Relaxed structures from a DFT study of interstitial B at the Si core of the basal 90° Shockley partial in SiC (P63mc)

They can include metastable forms and reference structures, such as a clean host or a free molecule. Learned potentials proposed many of the starting structures, and made any amorphous part.

The defect in the dipole's cell (BC448Si448, net moment 1 μB), relaxed in r2SCAN:
897
Lattice="19.5304 -20.1947 -1.4829 17.7455 20.1947 1.5496 0 0 12.3107" pbc="T T T"
C 7.013 -2.98 -0.083
Si 5.335 -2.254 -0.101
C 19.11 -17.968 -0.025
Si 20.907 -17.345 -0.029
C 20.988 -15.45 -0.006
C 15.7 -15.41 -0.003
Si 17.472 -14.794 -0.001
Si 22.78 -14.827 -0.001
C 17.504 -12.902 0.018
C 22.817 -12.922 0.024
Si 15.74 -12.271 0.018
Si 21.044 -12.286 0.023
Si 26.39 -12.316 0.046
C 10.429 -10.416 0.026
C 15.737 -10.393 0.035
C 21.053 -10.39 0.04
Si 13.963 -9.777 0.035
Si 19.273 -9.758 0.041
Si 24.618 -9.75 0.048
C 8.648 -7.952 0.006
Si 10.42 -7.357 0.038
C 31.811 -5.321 0.034
Si 6.935 -4.853 -0.031
Si 28.167 -4.593 0.029
C 33.727 -2.806 0.008
C 28.136 -2.634 -0.013
Si 31.949 -2.142 0.011
C 26.399 -10.399 0.051
C 13.941 -7.899 0.052
C 19.25 -7.862 0.059
C 24.612 -7.834 0.06
C 29.973 -7.829 0.052
Si 15.696 -7.258 0.06
Si 21.021 -7.23 0.062
Si 26.395 -7.184 0.062
C 10.412 -5.508 0.062
C 15.643 -5.374 0.083
C 20.966 -5.338 0.08
C 26.375 -5.266 0.071
Si 12.138 -4.819 0.084
Si 17.391 -4.727 0.086
Si 22.735 -4.693 0.084
C 12.083 -2.934 0.131
C 17.275 -2.834 0.107
C 22.615 -2.798 0.106
Si 15.479 -2.218 0.12
Si 20.787 -2.185 0.104
Si 26.195 -2.08 0.096
C 15.252 -0.334 0.147
C 20.562 -0.302 0.119
Si 18.76 0.323 0.117
Si 23.972 0.369 0.128
Si 10.32 -2.408 0.156
C 25.715 -0.231 0.175
Si 13.425 0.278 0.195
C 9.897 -0.575 0.452
C 8.31 -0.559 1.102
B 29.572 -0.197 1.279
Si 7.891 -2.392 1.443
C 2.936 -0.319 1.418
Si 4.763 0.292 1.369
C 4.942 2.183 1.433
Si 6.78 2.767 1.44
Si 18.257 -17.329 1.518
C 23.66 -15.471 1.534
C 18.336 -15.437 1.535
Si 14.846 -14.761 1.54
Si 20.116 -14.81 1.537
Si 7.767 -7.351 1.539
C 7.78 -5.495 1.522
C 4.439 -2.876 1.45
Si 2.716 -2.214 1.455
Si 34.672 -2.185 1.537
Si 29.124 -2.138 1.53
C 34.892 -0.29 1.506
Si 36.692 0.334 1.511
Si 31.431 0.45 1.513
C 31.604 2.323 1.527
Si 33.379 2.901 1.529
Si 28.163 2.982 1.529
C 6.822 4.676 1.495
Si 29.947 5.448 1.549
Si 10.43 10.436 1.544
C 15.801 12.309 1.534
C 21.1 12.283 1.536
Si 17.585 12.931 1.531
Si 22.872 12.886 1.536
Si 12.241 12.971 1.532
C 17.646 14.824 1.511
C 22.909 14.763 1.513
Si 14.096 15.488 1.512
Si 19.436 15.451 1.505
C 19.557 17.349 1.475
Si 17.814 17.995 1.479
C 14.862 -12.883 1.556
C 20.155 -12.911 1.558
C 25.49 -12.946 1.578
Si 13.093 -12.269 1.556
Si 18.387 -12.279 1.56
Si 23.714 -12.296 1.568
C 13.088 -10.404 1.57
C 18.39 -10.391 1.577
C 23.725 -10.391 1.583
Si 11.313 -9.806 1.567
Si 16.615 -9.762 1.578
Si 21.943 -9.754 1.583
Si 27.291 -9.75 1.593
C 11.302 -7.944 1.578
C 16.588 -7.873 1.596
C 21.927 -7.85 1.599
C 27.294 -7.824 1.598
Si 13.053 -7.297 1.593
Si 18.352 -7.241 1.601
Si 23.706 -7.21 1.602
Si 29.078 -7.177 1.59
C 13.018 -5.424 1.619
C 18.294 -5.354 1.62
C 23.664 -5.31 1.618
C 29.088 -5.245 1.58
Si 9.542 -4.918 1.602
Si 14.751 -4.752 1.626
Si 20.052 -4.713 1.623
Si 30.924 -4.671 1.575
Si 25.446 -4.648 1.621
C 19.931 -2.82 1.642
C 30.994 -2.775 1.556
C 25.349 -2.744 1.648
Si 18.122 -2.201 1.647
Si 23.481 -2.154 1.649
C 10.51 2.084 1.648
C 15.935 2.202 1.645
C 21.241 2.23 1.633
C 26.425 2.356 1.612
Si 12.303 2.769 1.645
Si 17.697 2.837 1.632
Si 22.978 2.878 1.628
C 12.237 4.672 1.603
C 17.613 4.726 1.606
C 22.918 4.761 1.602
C 28.179 4.844 1.551
Si 8.628 5.286 1.561
Si 14.02 5.331 1.601
Si 19.377 5.365 1.6
Si 24.662 5.429 1.591
C 8.637 7.218 1.555
C 13.992 7.239 1.577
C 19.338 7.258 1.58
C 24.642 7.299 1.576
C 29.952 7.318 1.565
Si 12.204 7.863 1.569
Si 17.558 7.879 1.576
Si 22.868 7.894 1.576
Si 28.179 7.921 1.566
C 12.207 9.776 1.552
C 17.55 9.771 1.557
C 22.856 9.765 1.562
Si 15.776 10.407 1.552
Si 21.089 10.396 1.556
Si 26.397 10.38 1.566
C 9.558 -3.088 1.666
C 14.65 -2.859 1.657
Si 12.867 -2.26 1.679
C 17.914 -0.316 1.66
C 23.197 -0.276 1.689
Si 16.102 0.309 1.676
Si 21.402 0.338 1.664
Si 26.477 0.484 1.699
C 12.576 -0.378 1.761
C 28.141 -0.094 1.8
Si 10.704 0.185 1.891
Si 7.494 0.206 2.749
C 5.622 -0.36 2.879
Si 6.935 -4.853 3.046
C 7.013 -2.98 2.995
Si 5.335 -2.254 2.977
C 32.285 -0.259 3.024
Si 2.08 0.321 2.966
Si 34.067 0.35 3.046
C 7.687 2.104 2.969
C 2.247 2.213 2.988
Si 4.06 2.826 2.98
Si 5.933 5.332 3.036
C 20.291 14.807 3.048
Si 22.071 15.422 3.043
Si 16.779 15.465 3.046
C 16.898 17.363 3.023
C 19.114 -17.968 3.055
Si 20.909 -17.344 3.05
C 15.699 -15.418 3.075
C 20.989 -15.45 3.073
Si 17.472 -14.797 3.078
Si 22.781 -14.826 3.077
C 17.503 -12.904 3.096
C 22.817 -12.921 3.102
Si 15.74 -12.27 3.098
Si 21.045 -12.285 3.101
Si 26.39 -12.316 3.124
C 10.428 -10.414 3.103
C 15.738 -10.393 3.114
C 21.053 -10.39 3.118
C 26.399 -10.399 3.129
Si 13.964 -9.777 3.113
Si 19.273 -9.758 3.12
Si 24.619 -9.75 3.126
C 8.648 -7.951 3.083
C 13.941 -7.899 3.13
C 19.25 -7.862 3.137
C 24.613 -7.834 3.138
C 29.974 -7.831 3.131
Si 10.42 -7.356 3.116
Si 15.696 -7.258 3.138
Si 21.022 -7.23 3.14
Si 26.396 -7.184 3.14
C 10.412 -5.508 3.14
C 31.816 -5.327 3.114
Si 28.179 -4.605 3.134
C 33.742 -2.814 3.083
C 28.166 -2.662 3.123
Si 31.974 -2.152 3.071
Si 29.087 0.647 3.089
C 34.22 2.244 3.065
C 29.035 2.455 3.091
Si 9.545 2.692 3.139
Si 30.802 2.988 3.076
C 9.529 4.626 3.118
C 14.934 4.71 3.145
C 20.273 4.738 3.143
C 25.548 4.823 3.127
C 30.825 4.844 3.091
Si 11.321 5.296 3.132
Si 16.708 5.353 3.14
Si 22.028 5.382 3.137
Si 27.301 5.463 3.094
C 11.311 7.219 3.11
C 16.671 7.252 3.118
C 21.995 7.267 3.118
C 27.295 7.324 3.102
Si 9.531 7.864 3.095
Si 14.884 7.872 3.113
Si 20.219 7.883 3.115
Si 25.52 7.911 3.111
C 9.537 9.786 3.083
C 14.883 9.771 3.094
C 20.207 9.767 3.097
C 25.511 9.772 3.106
Si 13.105 10.414 3.088
Si 18.438 10.403 3.092
Si 23.738 10.385 3.098
C 13.127 12.325 3.073
C 18.458 12.299 3.072
C 23.739 12.258 3.08
Si 14.92 12.944 3.069
Si 20.235 12.918 3.07
C 14.976 14.841 3.051
C 15.643 -5.374 3.161
C 20.967 -5.338 3.158
C 26.38 -5.267 3.152
Si 12.138 -4.819 3.162
Si 17.391 -4.727 3.163
Si 22.736 -4.692 3.162
C 12.083 -2.934 3.208
C 17.274 -2.835 3.184
C 22.618 -2.799 3.185
Si 10.32 -2.408 3.234
Si 15.479 -2.219 3.197
Si 20.789 -2.187 3.183
Si 26.235 -2.074 3.187
C 15.251 -0.334 3.224
C 20.567 -0.304 3.201
Si 18.763 0.323 3.197
Si 24.038 0.371 3.239
C 13.243 2.17 3.197
C 18.601 2.215 3.175
C 23.863 2.261 3.171
Si 15.017 2.818 3.179
Si 20.352 2.852 3.168
Si 25.573 2.958 3.155
C 25.846 -0.206 3.303
Si 13.425 0.278 3.273
C 9.896 -0.574 3.53
C 8.31 -0.559 4.18
Si 4.763 0.292 4.447
C 4.44 -2.876 4.528
Si 7.891 -2.392 4.52
Si 2.716 -2.214 4.533
C 2.936 -0.318 4.496
C 29.757 -0.225 4.512
C 4.942 2.183 4.511
Si 6.78 2.767 4.518
C 18.015 19.892 4.532
Si 18.258 -17.33 4.598
C 23.66 -15.471 4.612
C 18.335 -15.439 4.614
Si 14.838 -14.773 4.617
Si 20.116 -14.81 4.616
C 14.859 -12.891 4.633
C 20.154 -12.912 4.636
Si 13.093 -12.267 4.636
Si 18.386 -12.281 4.638
Si 23.714 -12.295 4.646
C 13.089 -10.402 4.649
Si 11.313 -9.805 4.645
Si 7.766 -7.35 4.616
C 7.78 -5.495 4.6
C 31.018 -2.771 4.627
Si 34.679 -2.186 4.616
Si 29.231 -2.079 4.601
C 34.904 -0.291 4.591
Si 36.7 0.333 4.593
Si 31.511 0.382 4.574
C 31.61 2.281 4.603
Si 33.382 2.889 4.609
Si 28.165 3.051 4.636
C 6.822 4.676 4.573
C 28.18 4.888 4.633
Si 8.628 5.286 4.639
Si 29.952 5.465 4.632
C 8.637 7.218 4.633
C 29.955 7.329 4.645
Si 12.204 7.863 4.647
Si 28.179 7.924 4.644
C 12.207 9.776 4.63
C 17.55 9.771 4.635
C 22.856 9.766 4.639
Si 10.43 10.435 4.622
Si 15.776 10.407 4.63
Si 21.089 10.396 4.633
Si 26.397 10.381 4.643
C 15.801 12.309 4.611
C 21.1 12.283 4.613
Si 17.585 12.931 4.608
Si 22.871 12.887 4.614
Si 12.243 12.968 4.61
C 17.646 14.824 4.588
C 22.909 14.763 4.591
Si 14.102 15.483 4.588
Si 19.437 15.451 4.582
C 19.558 17.349 4.552
Si 17.815 17.995 4.555
C 25.49 -12.946 4.656
C 18.39 -10.392 4.655
C 23.726 -10.39 4.661
Si 16.614 -9.762 4.657
Si 21.943 -9.754 4.661
Si 27.292 -9.75 4.671
C 11.302 -7.944 4.655
C 16.588 -7.874 4.674
C 21.928 -7.85 4.676
C 27.297 -7.823 4.677
Si 13.053 -7.297 4.671
Si 18.351 -7.242 4.679
Si 23.707 -7.21 4.68
Si 29.083 -7.181 4.672
C 13.018 -5.424 4.696
C 18.293 -5.355 4.698
C 23.665 -5.31 4.696
C 29.101 -5.255 4.666
Si 9.542 -4.918 4.68
Si 14.751 -4.752 4.704
Si 20.052 -4.714 4.701
Si 30.933 -4.672 4.651
Si 25.446 -4.645 4.698
C 9.558 -3.088 4.744
C 14.649 -2.859 4.734
C 19.93 -2.821 4.719
C 25.352 -2.743 4.724
Si 18.122 -2.202 4.724
Si 23.487 -2.158 4.726
C 17.914 -0.317 4.737
Si 21.415 0.338 4.739
C 10.509 2.084 4.726
C 15.935 2.202 4.722
C 21.246 2.23 4.71
C 26.439 2.396 4.699
Si 12.303 2.769 4.723
Si 17.697 2.837 4.71
Si 22.984 2.877 4.706
C 12.236 4.672 4.68
C 17.612 4.726 4.683
C 22.92 4.761 4.678
Si 14.02 5.331 4.678
Si 19.377 5.365 4.678
Si 24.664 5.428 4.665
C 13.992 7.239 4.655
C 19.338 7.258 4.657
C 24.643 7.299 4.652
Si 17.558 7.879 4.654
Si 22.868 7.894 4.653
Si 12.866 -2.26 4.756
C 12.575 -0.378 4.838
C 23.22 -0.279 4.768
Si 16.101 0.309 4.753
Si 26.649 0.546 4.883
Si 10.704 0.185 4.969
Si 7.494 0.206 5.827
Si 28.858 0.547 5.924
C 5.622 -0.36 5.957
Si 2.081 0.321 6.046
C 7.687 2.104 6.047
C 19.112 -17.969 6.134
Si 20.909 -17.345 6.129
Si 6.935 -4.853 6.124
C 7.012 -2.98 6.073
Si 5.335 -2.254 6.055
C 32.295 -0.269 6.116
Si 34.075 0.348 6.134
C 2.247 2.213 6.067
C 34.221 2.241 6.146
C 29.014 2.398 6.137
Si 4.06 2.826 6.059
Si 30.777 2.948 6.145
Si 5.933 5.332 6.114
Si 14.921 12.942 6.147
Si 20.234 12.918 6.148
C 14.979 14.838 6.13
C 20.29 14.807 6.126
Si 22.071 15.422 6.121
Si 16.782 15.464 6.124
C 16.903 17.361 6.101
C 20.988 -15.45 6.151
C 15.693 -15.423 6.152
Si 17.467 -14.8 6.155
Si 22.78 -14.827 6.155
C 17.501 -12.906 6.173
C 22.817 -12.921 6.18
Si 15.738 -12.274 6.175
Si 21.044 -12.286 6.179
Si 26.39 -12.315 6.202
C 10.429 -10.413 6.182
C 15.737 -10.395 6.191
C 21.053 -10.39 6.196
C 26.399 -10.398 6.207
Si 13.963 -9.777 6.192
Si 19.273 -9.759 6.197
Si 24.62 -9.748 6.203
C 8.647 -7.951 6.161
C 13.941 -7.899 6.208
C 19.25 -7.863 6.214
C 24.616 -7.831 6.216
C 29.976 -7.832 6.211
Si 10.42 -7.357 6.194
Si 15.696 -7.258 6.216
Si 21.022 -7.23 6.218
Si 26.4 -7.179 6.217
C 10.412 -5.508 6.218
C 15.643 -5.375 6.238
C 20.966 -5.339 6.235
C 26.385 -5.257 6.228
C 31.819 -5.322 6.193
Si 12.138 -4.819 6.239
Si 17.39 -4.727 6.241
Si 22.736 -4.693 6.239
Si 28.184 -4.582 6.195
C 33.75 -2.816 6.163
C 28.18 -2.604 6.164
Si 31.986 -2.156 6.156
C 23.866 2.261 6.249
Si 9.545 2.692 6.217
Si 20.353 2.852 6.244
Si 25.569 2.971 6.237
C 9.529 4.626 6.196
C 14.934 4.71 6.223
C 20.273 4.738 6.22
C 25.545 4.834 6.207
C 30.816 4.82 6.162
Si 11.321 5.296 6.21
Si 16.708 5.353 6.217
Si 22.028 5.382 6.214
Si 27.297 5.477 6.177
C 11.311 7.219 6.188
C 16.671 7.252 6.196
C 21.995 7.268 6.195
C 27.293 7.334 6.183
Si 9.531 7.864 6.173
Si 14.885 7.872 6.191
Si 20.219 7.884 6.193
Si 25.517 7.915 6.189
C 9.538 9.786 6.162
C 14.883 9.771 6.172
C 20.207 9.767 6.175
C 25.51 9.775 6.183
Si 13.106 10.414 6.167
Si 18.438 10.403 6.17
Si 23.737 10.387 6.175
C 13.128 12.325 6.152
C 18.458 12.299 6.15
C 23.739 12.259 6.158
C 12.083 -2.934 6.286
C 17.273 -2.835 6.261
C 22.617 -2.8 6.26
Si 10.32 -2.408 6.311
Si 15.478 -2.219 6.274
Si 20.789 -2.188 6.259
Si 26.229 -2.073 6.264
C 15.25 -0.334 6.301
C 20.57 -0.304 6.273
Si 13.424 0.278 6.35
Si 18.764 0.323 6.271
Si 24.053 0.371 6.315
C 13.243 2.17 6.274
C 18.601 2.215 6.251
Si 15.016 2.818 6.256
C 25.859 -0.212 6.396
C 9.897 -0.574 6.608
C 8.31 -0.559 7.257
C 29.64 -0.196 7.477
Si 4.763 0.292 7.525
C 4.44 -2.876 7.606
Si 7.891 -2.392 7.598
Si 2.716 -2.214 7.612
C 2.936 -0.319 7.576
Si 31.43 0.385 7.615
C 4.942 2.183 7.589
Si 6.78 2.767 7.596
C 19.559 17.348 7.63
Si 17.817 17.995 7.635
C 18.018 19.891 7.614
Si 18.25 -17.332 7.674
C 23.66 -15.472 7.69
C 18.332 -15.44 7.691
Si 14.834 -14.776 7.693
Si 20.114 -14.811 7.693
C 14.858 -12.893 7.711
C 20.153 -12.912 7.713
C 25.49 -12.946 7.733
Si 13.092 -12.27 7.712
Si 18.385 -12.282 7.715
Si 23.714 -12.295 7.724
C 13.088 -10.405 7.726
C 18.389 -10.393 7.732
C 23.726 -10.39 7.738
Si 11.313 -9.806 7.724
Si 16.614 -9.764 7.734
Si 21.943 -9.754 7.738
Si 27.292 -9.749 7.749
C 11.302 -7.945 7.734
Si 7.767 -7.351 7.694
Si 13.053 -7.297 7.749
Si 29.082 -7.174 7.746
C 7.78 -5.495 7.678
C 29.095 -5.239 7.736
Si 30.928 -4.662 7.728
C 31.006 -2.759 7.702
Si 34.679 -2.187 7.697
Si 29.214 -2.053 7.668
C 34.903 -0.293 7.675
Si 36.699 0.333 7.674
C 31.594 2.275 7.674
Si 33.368 2.883 7.684
Si 28.163 3.027 7.69
C 6.822 4.676 7.651
C 28.177 4.874 7.702
Si 8.628 5.286 7.717
Si 24.659 5.434 7.743
Si 29.949 5.454 7.705
C 8.637 7.218 7.711
C 13.992 7.238 7.733
C 19.338 7.258 7.734
C 24.641 7.303 7.73
C 29.954 7.323 7.72
Si 12.205 7.862 7.725
Si 17.558 7.88 7.731
Si 22.867 7.896 7.731
Si 28.179 7.925 7.723
C 12.208 9.775 7.708
C 17.551 9.771 7.712
C 22.855 9.767 7.717
Si 10.431 10.434 7.701
Si 15.777 10.407 7.708
Si 21.088 10.397 7.711
Si 26.396 10.381 7.721
C 15.801 12.308 7.69
C 21.1 12.283 7.691
Si 17.585 12.931 7.686
Si 22.871 12.887 7.691
Si 12.245 12.97 7.69
C 17.647 14.823 7.667
C 22.909 14.763 7.669
Si 14.106 15.481 7.667
Si 19.437 15.451 7.66
C 16.587 -7.874 7.752
C 21.928 -7.851 7.754
C 27.297 -7.821 7.754
Si 18.351 -7.242 7.756
Si 23.707 -7.21 7.757
C 13.018 -5.424 7.774
C 18.292 -5.355 7.775
C 23.664 -5.311 7.772
Si 9.542 -4.918 7.758
Si 14.751 -4.752 7.782
Si 20.051 -4.714 7.777
Si 25.445 -4.646 7.774
C 9.558 -3.088 7.822
C 14.65 -2.859 7.812
C 19.928 -2.822 7.794
C 25.349 -2.745 7.798
Si 12.866 -2.26 7.834
Si 18.12 -2.201 7.8
Si 23.482 -2.158 7.8
C 17.911 -0.316 7.81
C 23.212 -0.279 7.836
Si 16.1 0.309 7.829
Si 21.41 0.338 7.812
C 10.51 2.084 7.803
C 15.934 2.202 7.799
C 21.244 2.23 7.785
C 26.426 2.394 7.778
Si 12.303 2.769 7.801
Si 17.696 2.838 7.786
Si 22.981 2.878 7.782
C 12.237 4.672 7.758
C 17.612 4.726 7.76
C 22.918 4.762 7.755
Si 14.02 5.331 7.756
Si 19.377 5.366 7.754
C 12.575 -0.378 7.916
Si 10.704 0.185 8.047
Si 26.617 0.547 7.995
Si 7.494 0.206 8.905
C 5.623 -0.36 9.035
Si 28.826 0.549 8.951
Si 5.335 -2.254 9.133
Si 2.079 0.321 9.125
C 7.687 2.104 9.125
C 2.246 2.213 9.145
Si 4.06 2.826 9.137
C 19.107 -17.969 9.21
Si 20.906 -17.345 9.205
C 20.987 -15.451 9.227
C 15.69 -15.424 9.229
Si 17.465 -14.801 9.232
Si 22.779 -14.827 9.232
C 8.648 -7.952 9.239
Si 6.935 -4.853 9.202
C 7.013 -2.98 9.15
C 33.739 -2.811 9.24
C 28.165 -2.605 9.235
Si 31.969 -2.15 9.233
C 32.246 -0.262 9.171
Si 34.044 0.349 9.202
C 34.21 2.24 9.221
C 29.003 2.396 9.204
Si 30.766 2.943 9.216
C 30.812 4.816 9.238
Si 5.933 5.332 9.191
Si 27.296 5.471 9.249
C 9.537 9.786 9.24
C 14.883 9.771 9.25
Si 13.106 10.415 9.245
Si 18.438 10.403 9.248
C 13.129 12.326 9.231
C 18.458 12.299 9.229
C 23.739 12.259 9.235
Si 14.922 12.943 9.226
Si 20.234 12.918 9.226
C 14.979 14.839 9.21
C 20.291 14.807 9.204
Si 22.071 15.422 9.199
Si 16.782 15.464 9.203
C 16.903 17.361 9.18
C 17.501 -12.907 9.251
C 22.816 -12.922 9.257
Si 15.737 -12.275 9.252
Si 21.044 -12.286 9.256
Si 26.39 -12.315 9.279
C 10.428 -10.417 9.26
C 15.737 -10.396 9.269
C 21.053 -10.391 9.273
C 26.399 -10.398 9.284
Si 13.963 -9.778 9.269
Si 19.273 -9.759 9.274
Si 24.619 -9.749 9.281
C 13.941 -7.9 9.286
C 19.249 -7.863 9.291
C 24.615 -7.832 9.293
C 29.974 -7.829 9.286
Si 10.42 -7.357 9.272
Si 15.696 -7.258 9.293
Si 21.021 -7.231 9.295
Si 26.399 -7.18 9.295
C 10.412 -5.508 9.295
C 15.643 -5.375 9.316
C 20.965 -5.34 9.312
C 26.381 -5.26 9.304
C 31.814 -5.317 9.27
Si 12.138 -4.819 9.317
Si 17.39 -4.727 9.318
Si 22.734 -4.695 9.315
Si 28.177 -4.579 9.269
C 17.274 -2.835 9.339
C 22.611 -2.802 9.333
Si 20.784 -2.187 9.334
Si 26.216 -2.078 9.341
C 20.556 -0.304 9.342
Si 18.757 0.323 9.345
C 18.598 2.216 9.327
C 23.856 2.262 9.326
Si 9.545 2.692 9.295
Si 15.017 2.818 9.334
Si 20.349 2.853 9.32
Si 25.558 2.977 9.311
C 9.529 4.626 9.274
C 14.934 4.71 9.3
C 20.272 4.739 9.297
C 25.541 4.837 9.282
Si 11.321 5.296 9.287
Si 16.708 5.353 9.295
Si 22.027 5.383 9.291
C 11.311 7.219 9.266
C 16.671 7.252 9.273
C 21.994 7.269 9.273
C 27.293 7.33 9.258
Si 9.531 7.864 9.251
Si 14.885 7.872 9.269
Si 20.218 7.884 9.27
Si 25.518 7.914 9.267
C 20.207 9.767 9.253
C 25.51 9.774 9.261
Si 23.737 10.386 9.253
C 12.083 -2.934 9.364
Si 10.32 -2.408 9.389
Si 15.479 -2.218 9.352
C 15.251 -0.334 9.379
Si 13.425 0.278 9.428
Si 24.023 0.369 9.39
C 13.243 2.17 9.352
C 25.816 -0.222 9.475
C 9.897 -0.575 9.685
C 8.31 -0.559 10.335
C 29.614 -0.204 10.496
Si 4.763 0.292 10.602
C 4.44 -2.876 10.684
Si 7.891 -2.392 10.676
Si 2.717 -2.214 10.689
Si 29.2 -2.055 10.742
C 2.937 -0.319 10.652
C 34.878 -0.289 10.748
Si 36.686 0.333 10.749
Si 31.402 0.385 10.691
C 4.942 2.183 10.666
C 31.585 2.275 10.75
Si 6.781 2.767 10.673
C 6.822 4.676 10.728
C 17.646 14.824 10.746
C 22.909 14.763 10.746
Si 14.101 15.485 10.745
Si 19.437 15.451 10.738
C 19.558 17.349 10.709
Si 17.815 17.995 10.714
C 18.015 19.891 10.694
Si 18.25 -17.331 10.751
C 23.66 -15.472 10.767
C 18.332 -15.439 10.768
Si 14.834 -14.774 10.771
Si 20.114 -14.811 10.77
C 14.857 -12.892 10.789
C 20.154 -12.912 10.79
C 25.489 -12.946 10.81
Si 13.091 -12.272 10.79
Si 18.386 -12.28 10.792
Si 23.714 -12.296 10.801
C 13.088 -10.406 10.804
C 18.39 -10.392 10.809
C 23.725 -10.39 10.815
Si 11.313 -9.807 10.801
Si 16.614 -9.763 10.811
Si 21.942 -9.755 10.815
Si 27.291 -9.749 10.826
C 11.302 -7.945 10.811
C 16.588 -7.874 10.829
C 21.926 -7.852 10.831
C 27.295 -7.822 10.831
Si 7.767 -7.351 10.772
Si 13.053 -7.297 10.826
Si 18.351 -7.242 10.833
Si 23.704 -7.212 10.835
Si 29.08 -7.175 10.822
C 7.78 -5.495 10.755
C 23.659 -5.313 10.849
C 29.091 -5.244 10.809
Si 9.542 -4.918 10.835
Si 25.439 -4.651 10.849
Si 30.922 -4.66 10.807
C 30.994 -2.757 10.783
Si 34.667 -2.184 10.775
C 26.414 2.4 10.847
Si 33.361 2.882 10.761
Si 28.154 3.027 10.758
C 12.237 4.671 10.836
C 17.612 4.726 10.838
C 22.916 4.764 10.833
C 28.175 4.873 10.777
Si 8.628 5.286 10.794
Si 14.02 5.331 10.834
Si 19.377 5.365 10.833
Si 24.66 5.431 10.823
Si 29.947 5.452 10.78
C 8.637 7.218 10.788
C 13.992 7.239 10.811
C 19.338 7.258 10.812
C 24.642 7.301 10.809
C 29.954 7.321 10.797
Si 12.204 7.863 10.803
Si 17.558 7.879 10.809
Si 22.868 7.894 10.809
Si 28.179 7.92 10.8
C 12.207 9.776 10.785
C 17.55 9.771 10.79
C 22.856 9.766 10.795
Si 10.43 10.436 10.777
Si 15.777 10.407 10.786
Si 21.088 10.397 10.789
Si 26.397 10.379 10.799
C 15.801 12.309 10.768
C 21.1 12.283 10.769
Si 17.585 12.931 10.765
Si 22.872 12.886 10.769
Si 12.243 12.973 10.766
C 13.018 -5.424 10.852
C 18.293 -5.354 10.853
Si 14.751 -4.752 10.859
Si 20.052 -4.713 10.856
C 9.558 -3.088 10.899
C 14.65 -2.859 10.89
C 19.93 -2.82 10.874
C 25.333 -2.755 10.869
Si 12.867 -2.26 10.912
Si 18.122 -2.201 10.879
Si 23.47 -2.158 10.874
C 17.913 -0.315 10.89
C 23.166 -0.282 10.899
Si 16.101 0.309 10.908
Si 21.387 0.338 10.883
C 10.51 2.084 10.881
C 15.934 2.202 10.877
C 21.237 2.231 10.862
Si 12.303 2.769 10.878
Si 17.696 2.837 10.864
Si 22.974 2.881 10.858
C 12.576 -0.378 10.994
Si 26.571 0.546 11.047
Si 10.705 0.185 11.124
Si 28.786 0.557 11.947
Si 7.494 0.206 11.982
C 5.623 -0.36 12.112
Si 2.079 0.321 12.199
C 7.687 2.104 12.202
C 2.246 2.213 12.221
Si 4.06 2.826 12.213
C 32.215 -0.249 12.268
Si 34.03 0.351 12.284
C 34.208 2.243 12.298
C 29 2.392 12.272
Si 30.764 2.944 12.291
C 30.811 4.818 12.315
Si 5.933 5.332 12.269
Si 27.3 5.458 12.332
C 11.311 7.219 12.343
C 27.295 7.321 12.339
Si 9.531 7.864 12.328
Si 14.884 7.872 12.347
Si 20.219 7.883 12.348
Si 25.52 7.91 12.346
C 9.537 9.786 12.316
C 14.882 9.771 12.327
C 20.207 9.767 12.331
C 25.511 9.771 12.339
Si 13.105 10.415 12.322
Si 18.438 10.403 12.326
Si 23.738 10.385 12.331
C 13.127 12.327 12.307
C 18.458 12.299 12.306
C 23.74 12.258 12.313
Si 14.92 12.945 12.304
Si 20.235 12.918 12.304
C 14.976 14.842 12.287
C 20.291 14.807 12.282
Si 22.072 15.421 12.277
Si 16.779 15.466 12.281
C 16.895 17.364 12.258
C 13.244 2.17 12.43
C 18.599 2.216 12.407
C 23.849 2.264 12.4
Si 9.545 2.692 12.372
Si 15.017 2.818 12.412
Si 20.35 2.852 12.4
Si 25.559 2.968 12.388
C 9.529 4.625 12.351
C 14.934 4.71 12.378
C 20.272 4.738 12.376
C 25.542 4.83 12.364
Si 11.321 5.296 12.365
Si 16.708 5.353 12.373
Si 22.027 5.382 12.37
C 16.671 7.252 12.351
C 21.995 7.268 12.351
C 18.014 19.891 13.765
